DFT results

r2SCAN run on InVO4, thin (001)-oriented layer, about 7 Å thick, with sulfur in place of the outermost oxygen finished: theoretical bandgap energy = 0.00 eV
PBEsol run on monoclinic TlCuBiCl6 in C2, neutral Cl_i center, cell size N_atoms = 27 finished: net spin magnetisation per cell = 2 μ_B, highest spin magnetic moment among all atomic sites = 0.476 μ_B
PET-OMat-S (machine-learned potential) run on orthorhombic Ti2CuAl2 in Fmm2 finished: average volume per atom = 15.2 A^3/atom
LDA run on tetragonal ScPt5P in P4/mmm, neutral V_Pt center (12-fold site), supercell size: 28 atoms, reference: pure elements (remark: doubtful: it includes the strain energy of another functional's geometry) finished: defect formation energy = 2.02 eV